## wurtzite AlN [P63mc], Cd on Al's site, charge +1, spin 1, about C1 symmetry, nucleus: Al with 4 N at 1.88 to 1.89 Å, 3.81 Å from the atom with the most spin
DD-PBE0 on HSE06 geometries results
remark: rough, as it's sensitive to the k-mesh; the isotropic part lacks core polarization
²⁷Al Fermi contact coupling A$_{iso}$: -9.62 MHz
²⁷Al dipolar hyperfine coupling b (A$_∥$ = a$_{iso}$ + 2b): 0.77 MHz

## alpha-Al2O3 [R-3c], N on O's site next to Zn on Al's site, charge -1, spin 1/2, about C1 symmetry, nucleus: Al with 1 N at 1.86 Å and 5 O at 1.86 to 2.01 Å, 1.86 Å from the atom with the most spin
HSE results
remark: the isotropic part lacks core polarization
²⁷Al Fermi contact coupling A$_{iso}$: -32.4 MHz
²⁷Al dipolar hyperfine coupling b (A$_∥$ = a$_{iso}$ + 2b): 0.80 MHz